Calculated properties

| Formula | Symmetry | Case | measured | Functional | Result |
|---|---|---|---|---|---|
| 6H-SiC | P63mc | +3% strain along [0001], no Poisson relaxation | unstrained SiC (6H, P63mc): hole mass = 1 m_e | r2SCAN+D3(BJ) | hole effective mass (harmonic mean over directions) 0.653 m_e |
| Al2SeS | P-6m2 | ε_biax = -0.8% in the (0001) plane | - | PBE+D3(BJ) | lowest Γ-point phonon frequency excluding acoustic modes (imaginary reported as negative) 25.59 1/cm |
| Pt2CoNiSi8 | R3m | - | - | SevenNet-l3i5 (machine-learned potential) | modulus of rigidity (Hill average) 19.51 GPa; Hill Young's modulus E_H 56.19 GPa; C11 184.3 GPa; C12 129.7 GPa; C13 144.3 GPa; C33 209.6 GPa |
| ZrHf3O8 | C222 | - | - | SevenNet-l3i5+D3(BJ) (machine-learned potential) | modulus of rigidity (Hill average) 42.06 GPa; Hill Young's modulus E_H 117.3 GPa; ν_VRH 0.395; longitudinal sound speed in the polycrystalline material 5.732 km s⁻¹; S-wave velocity of the polycrystalline material 2.388 km s⁻¹; Debye temperature derived from elastic moduli 332.4 K |